Sn3S2Se4 [P3m1, no. 156]; PBE+D3; reciprocal of the direction-averaged inverse hole effective mass 0.640 m₀
Cd2SnGeO6 [R3, no. 146]; GGA-PBE (remark: doubtful); reciprocal of the direction-averaged inverse hole effective mass 2.556 m₀
InSe, sheet; PBE+D3(BJ)+SOC; reciprocal of the direction-averaged inverse hole effective mass 4.081 m₀
sodium calcium orthosilicate (Na2CaSiO4) [I-42m, no. 121]; r²SCAN; reciprocal of the direction-averaged inverse hole effective mass 3.989 m₀